According to r²SCAN, S substituting for F in Na₂TiF₆ (disodium hexafluorotitanate) (space group P3̄1m) (1 out of 18) has a total spin magnetic moment of the cell of 1 μ_B and a largest local magnetic moment (spin contribution) of 0.661 μ_B. At the vdW-DF-cx level, the Mg₃La₄Y (1 1 0) surface (space group P4/mmm) (t_film = 8.2 Å) shows a N(E) within ~0.2 eV of EF of 1.320 states/eV per atom. At the LDA level, a (101̄0)-oriented surface of PbSe (lead monoselenide) (space group P6₃/mmc) (t_film = 7.3 Å) shows an E_vac − E_VBM of 5.06 eV. According to LDA, ordered Al₀.₇₅In₀.₂₅Se (space group Cm) has an electron effective mass m* of 0.38 m_0.